Simulation summary

We ran PBEsol on HSE06 geometries on N on O's site next to N on O's site in HfZrO4 (space group Pc) (polar orthorhombic phase, Hf and Zr in alternate (001) planes, charge +1, spin 1/2, on the O site with 1 Hf and 2 Zr at a mean 2.11 Å and the O site with 1 Hf and 2 Zr at a mean 2.11 Å, about C1 symmetry, nucleus: Hf with 6 O at 2.04 to 2.25 Å and 1 N at 2.34 Å, 3.18 Å from the atom with the most spin) (remark: the isotropic part lacks core polarization) and found that its isotropic hyperfine coupling constant of ¹⁷⁷Hf is 81.8 MHz and its ¹⁷⁷Hf dipolar HFC A_dip (A∥ = A_iso + 2A_dip) is 5.88 MHz.
When the Zr-Nb pair (Zr_Hf–Nb_Hf) in monoclinic HfO₂ (charge 0, spin 1/2, about C1 symmetry, nucleus: Hf with 7 O at 2.05 to 2.25 Å, 3.45 Å from the atom with the most spin) is calculated with DFT-HSE06 (remark: hardly checked against measurements for such a metal; the isotropic part lacks core polarization), the isotropic hyperfine coupling constant of ¹⁷⁷Hf is 7.06 MHz and the ¹⁷⁷Hf dipolar HFC A_dip (A∥ = A_iso + 2A_dip) is -0.17 MHz.